Simulation summary

the free ion's multiplets gives monoclinic PrNdSb4 [C2/m, monoclinic] an effective magnetic moment of the free f ion at 300 K of 3.6 μ_B.